Simulation summary

The neutral Te vacancy in monoclinic LiCa2InAs2Te in #12 (Te-rich conditions) was studied in r2SCAN+rVV10, where its defect formation energy equals 4.06 eV.
monoclinic ordered NaIn0.4Ga0.6O2 in #12 was studied in DFT (r2SCAN), where its shear modulus G equals 73 GPa and its Young's modulus of elasticity equals 183 GPa.